Simulation summary

At the PBEsol ΔSCF on r²SCAN+rVV10 geometries level, a C atom (bonded to H and 2 C) of intact adsorbed hexafluoroacetylacetone (enol) on aminated monoclinic HfO2(001), with 3.8 bridging NH2 and 3.8 bridging OH per nm² (coverage 0.95 per nm²) (remark: not checked against measurements; the surface is metastable, as it has a lower form; at best metastable, as a reacted form is lower; a bond of the surface opens) shows a C 1s core-level shift relative to C bonded to H and 2 C in gas-phase Hhfac of -2.76 eV.